r²SCAN+rVV10 gives the band of the Si-O stretch of O bonded to Hf and Si (mixed with the Hf-O stretch of O bonded to Hf and Si; one mode per cell) at the reacting site after the step O-Hf(OMe)3* + H2O → O-Hf(OH)(OMe)2* + MeOH (earlier: Hf(OMe)4 monomer binds at O-H and loses OMe as MeOH) on OH-terminated α-cristobalite SiO2(101) with 4.9 single Si-OH groups per nm² (1.6 nm² cell) (remark: such values missed their lab check in r2SCAN+rVV10; the product may have lower forms) a ν̃_harm of 1042 cm⁻¹ and a harmonic wavenumber after deuteration (H → D) of 1040 cm⁻¹.
DFT (PBEsol) predicts that the band of the antisymmetric deformation of CH3 bonded to Si (mixed with the antisymmetric deformation of CH3 bonded to Ga; 2 modes per cell) at the reacting site after the step Ga(CH3)3(g) → Ga(CH3)2* + CH3* (at two bonded surface atoms (bare Si and bare Si)) on otherwise H-terminated Si(110) (1.3 nm² cell) (remark: the product may have lower forms) has a mean harmonic wavenumber weighted by IR intensity of 1369 cm⁻¹.
r²SCAN+rVV10 predicts that the band of the in-plane vibration of H bonded to three Mo (the lower in wavenumber of 2 such; one mode per cell) at the reacting site after the step N2H4 → NHNH2* + H* (N2H4 dissociates at a bond to H) on Mo(110)-(2×1)-O surface, 0.5 ML O in threefold hollows (1.1 nm² cell) (remark: such values missed their lab check in r2SCAN+rVV10; the product may have lower forms) has a ν̃_harm of 478 cm⁻¹ and a harmonic wavenumber after deuteration (H → D) of 340 cm⁻¹.
DFT (PBEsol) gives the band of the bend of OH bonded to Ga (the higher in wavenumber of 2 such; one mode per cell) at the reacting site before the step O-H* + Si(OEt)4 → O-Si(OEt)3* + EtOH on a-InGaZnO4 surface at a coverage of 6.9 OH/nm² (1.2 nm² cell) (remark: such values missed their lab check in r2SCAN+rVV10; one small patch, and a learned potential made the glass) a ν̃_harm of 1018 cm⁻¹.
rev-vdW-DF2 predicts that the band of the antisymmetric C-H stretch of CH3 bonded to Si (4 modes per cell) at the reacting site before the step O-H* + O-SiMe2(NMe2)* → (O)2SiMe2* + HNMe2 (earlier: SiMe2(NMe2)2 binds at O-H and loses NMe2 as HNMe2) on hydroxylated α-Al2O3(0001) (15.3 bridging OH/nm²) (1.4 nm² cell) (remark: such values missed their lab check in r2SCAN+rVV10) has a mean harmonic wavenumber weighted by IR intensity of 3000 cm⁻¹.
r²SCAN+rVV10 gives a gain peak (mostly the rock of CH3 bonded to N; the 2nd highest in wavenumber of 4 such) in the infrared difference spectrum (after less before, reacting groups only, field normal to the surface, 20 cm-1 line width) of the step Hf(NMe2)4 → Hf(NMe2)3* + NMe2* on pristine GaN(10-10) (1.0 nm² cell) (remark: the product may have lower forms) a ν̃_harm of 1238 cm⁻¹.
rev-vdW-DF2 gives the band of the symmetric C-H stretch of CH3 bonded to Si (3 modes per cell) at the reacting site after the step O-H* + SiMe3(NMe2) → O-SiMe3* + HNMe2 on hydroxylated hexagonal La2O3(0001), with 10.0 OH per nm² (1.2 nm² cell) (remark: such values missed their lab check in r2SCAN+rVV10; one of several forms of this termination; the product may have lower forms) a mean harmonic wavenumber weighted by IR intensity of 2913 cm⁻¹.
PBEsol at r²SCAN's lattice predicts that the boron–silicon complex (BAl–SiAl) in w-AlN (charge 0, C1 symmetry, local vibrational mode: the highest of 3, mainly a stretch of N-Si) has a ν_harm of 947 cm⁻¹.